Computed values

bare cubic TaN(100), distorted, surface Ta atom (bonded to 5 N and H, and to C of the adsorbate; 0.7 Å below the adsorbate-free surface's top heavy atom) beside intact adsorbed SiMe2(NMe2)2, coverage 0.65 per nm²; r2SCAN ΔSCF on r2SCAN+rVV10 geometries (remark: its lab check passed, but had no case like this; the thin slab distorts; the surface is metastable, as it has a lower form; partly dissociated, with a bond stretched by over 18%; the slab is probably too thin, so it may be 0.4 eV off; its calibration, in a metal, may not carry over); binding energy of the Ta 4f7/2 photoemission line (zero at the Fermi level, calibrated using one measured line): 23.83 eV
α-cristobalite SiO$_{2}$ (101) with silanol number α$_{OH}$ = 4.9 nm⁻² (single silanols), Ta atom (in CH3Cl3Ta; bonded to C and 3 Cl, and to 2 O of the surface) of the adsorbed product of the step O-TaCl4* + AlMe3 → O-TaMeCl3* + AlMe2Cl (earlier: TaCl5 binds at O-H and loses Cl as HCl), coverage 0.61 × 10¹⁴ cm⁻²; HSE06 ΔSCF on r2SCAN+rVV10 geometries (remark: its lab check passed, but had no case like this; its calibration, in a metal, may not carry over; the product may have lower forms; less sure for a transition metal in a compound); Ta 4f7/2 XPS binding energy referred to the vacuum level of the surface before adsorption and calibrated to a single measured peak: 32.85 eV